First-principles data

Calculations on Co$_4$GeSi$_3$ in R3, no. 146 (-3.6% biaxial strain in the (10-10) plane) with MACE-MPA-0 (machine-learned potential) yield a strain energy of 42.59 meV per atom and a mean biaxial stress (tension positive) of -17.62 GPa. With PBE, we obtain for As$_2$CsF$_{12}$Tl in P$\bar{1}$, no. 2 (-3.6% biaxial strain in the (001) plane, other dimensions held) a strain energy of 6.813 meV per atom and a mean biaxial stress (tension positive) of -1.231 GPa. With MACE-MPA-0 (machine-learned potential), we obtain for MoPt$_5$ in Cm, no. 8 (+3% biaxial strain in the (001) plane, other dimensions held) a strain energy of 36.34 meV per atom and a mean biaxial stress (tension positive) of 11.24 GPa. Calculations on GeRu$_4$Si$_3$ in R3, no. 146 (+1.5% biaxial strain in the (0001) plane) with PET-OMat-S (machine-learned potential) yield a strain energy of 7.103 meV per atom and a mean biaxial stress (tension positive) of 5.431 GPa. Calculations on Ga3AsSb2 in Imm2 (+1% uniaxial strain along [010]) with PBEsol yield a strain energy of 0.702 meV per atom and a uniaxial stress (tension positive) of 0.866 GPa. With PBEsol, we obtain for In$_2$N$_7$Sc$_5$ in Immm, no. 71 (-0.8% uniaxial strain along [100]) a strain energy of 0.906 meV per atom and a uniaxial stress (tension positive) of -2.957 GPa. Calculations on Fe$_7$Mn in P2/m, no. 10 (+3% biaxial strain in the (001) plane, other dimensions held) with PET-OMat-S (machine-learned potential) yield a strain energy of 21.63 meV per atom and a mean biaxial stress (tension positive) of 9.813 GPa. With r2SCAN+rVV10, we obtain for WS$_2$ (tungsten disulphide) in P6$_3$/mmc, no. 194 (+4.5% uniaxial strain along [1-100]) a strain energy of 25.11 meV per atom and a uniaxial stress (tension positive) of 9.566 GPa. With PBEsol, we obtain for Si$_3$Sn in P$\bar{3}$m1, no. 164 (-1.5% biaxial strain in the (10-10) plane) a strain energy of 5.108 meV per atom and a mean biaxial stress (tension positive) of -2.470 GPa. With LDA, we obtain for AlIn$_4$P$_2$Sb$_3$ in Imm2, no. 44 (+1% biaxial strain in the (001) plane, other dimensions held) a strain energy of 2.200 meV per atom and a mean biaxial stress (tension positive) of 1.183 GPa. Calculations on MnNa$_2$Sb$_2$Zn in P$\bar{4}$m2, no. 115 (+2% biaxial strain in the (001) plane) with SevenNet-0 (machine-learned potential) yield a strain energy of 2.162 meV per atom and a mean biaxial stress (tension positive) of 0.639 GPa. With PBEsol, we obtain for InN$_2$Sc in P3m1, no. 156 (-1% biaxial strain in the (0001) plane) a strain energy of 2.054 meV per atom and a mean biaxial stress (tension positive) of -2.183 GPa. Calculations on 15R-zinc(II) sulfide in R3m, no. 160 (-3.6% uniaxial strain along [11-20], other dimensions held) with PET-OMat-S (machine-learned potential) yield a strain energy of 9.999 meV per atom and a uniaxial stress (tension positive) of -4.523 GPa. Calculations on PbSSeSn in Pmm2, no. 25 (+1.2% shear strain between [100] and [010]) with PET-OMat-S (machine-learned potential) yield a strain energy of 0.164 meV per atom and a shearing stress of 0.156 GPa. With MACE-MPA-0 (machine-learned potential), we obtain for C$_3$HfMoTa in P3m1, no. 156 (+4.5% shear strain between [1-100] and [11-20]) a strain energy of 13.28 meV per atom and a shearing stress of 8.351 GPa. With SevenNet-0 (machine-learned potential), we obtain for Cu$_4$ScY$_3$ in Im$\bar{3}$m, no. 229 (-0.5% biaxial strain in the (111) plane) a strain energy of 0.325 meV per atom and a mean biaxial stress (tension positive) of -0.518 GPa. With PET-OMat-S (machine-learned potential), we obtain for CoHfPZr in P2$_1$/m, no. 11 (-0.75% uniaxial strain along [100]) a strain energy of 0.545 meV per atom and a uniaxial stress (tension positive) of -1.396 GPa. With PET-OMat-S+D3(BJ) (machine-learned potential), we obtain for Al$_2$As$_6$In$_5$P in Imm2, no. 44 (-1.5% biaxial strain in the (001) plane, other dimensions held) a strain energy of 5.084 meV per atom and a mean biaxial stress (tension positive) of -2.139 GPa. Calculations on HfZr₂NbO₈ in I4̄ (under uniaxial strain of -3% in the [001] direction) with PBE yield a strain energy of 8.954 meV per atom and a uniaxial stress (tension positive) of -8.329 GPa. Calculations on Pt$_2$Si$_2$Th in P4/nmm, no. 129 (-2% biaxial strain in the (001) plane) with r2SCAN (remark: doubtful) yield a strain energy of 10.72 meV per atom. Calculations on SrTiO$_3$ (strontium titanium oxide) in Imma, no. 74 (-2.4% biaxial strain in the (001) plane, other dimensions held) with PBE yield a strain energy of 19.10 meV per atom and a mean biaxial stress (tension positive) of -10.57 GPa. With SevenNet-0 (machine-learned potential), we obtain for CrMo$_2$N$_6$Ti$_3$ in P$\bar{6}$, no. 174 (+0.75% biaxial strain in the (0001) plane) a strain energy of 1.210 meV per atom and a mean biaxial stress (tension positive) of 2.489 GPa. With PET-MAD-S 1.6 (machine-learned potential), we obtain for F$_5$Li$_2$Na$_3$ in R$\bar{3}$m, no. 166 (+4.5% uniaxial strain along [0001], other dimensions held) a strain energy of 7.274 meV per atom and a uniaxial stress (tension positive) of 4.833 GPa. Calculations on α-cesium lead tribromide (+0.75% shear strain between [001] and [110]) with PET-OMat-S (machine-learned potential) yield a strain energy of 0.033 meV per atom and a shearing stress of 0.032 GPa. With PBEsol, we obtain for C$_5$HfTa$_2$V$_2$ in Immm, no. 71 (-0.8% biaxial strain in the (010) plane) a strain energy of 3.656 meV per atom and a mean biaxial stress (tension positive) of -6.462 GPa. With PBEsol, we obtain for LaRu3As2 in P6/mmm (+0.8% biaxial strain in the (0001) plane) (remark: doubtful) a strain energy of 1.616 meV per atom. With PET-OMat-S (machine-learned potential), we obtain for GaO$_{10}$Sb$_4$V in Cm, no. 8 (-2.4% biaxial strain in the (001) plane) a strain energy of 6.104 meV per atom and a mean biaxial stress (tension positive) of -2.802 GPa. Calculations on ZrSiO$_4$ (zirconium orthosilicate) in Imm2, no. 44 (+1.2% shear strain between [100] and [001]) with PBE yield a strain energy of 0.150 meV per atom and a shearing stress of 0.211 GPa. With PET-MAD-S 1.6 (machine-learned potential), we obtain for CaPbTe$_2$ in P4/mmm, no. 123 (+2.4% biaxial strain in the (001) plane, other dimensions held) a strain energy of 12.52 meV per atom and a mean biaxial stress (tension positive) of 2.315 GPa. Calculations on SnSiGe2 in I-42d (-1% biaxial strain in the (001) plane) with PBE yield a strain energy of 1.729 meV per atom and a mean biaxial stress (tension positive) of -1.095 GPa. Calculations on Ge$_{11}$Si$_4$Sn in Pm, no. 6 (+1% biaxial strain in the (010) plane) with PBE yield a strain energy of 2.153 meV per atom and a mean biaxial stress (tension positive) of 1.435 GPa. Calculations on LaLi$_3$Mn$_2$ in P6/mmm, no. 191 (+2.4% uniaxial strain along [1-100], other dimensions held) with PET-OMat-S (machine-learned potential) yield a strain energy of 1.452 meV per atom and a uniaxial stress (tension positive) of 0.897 GPa.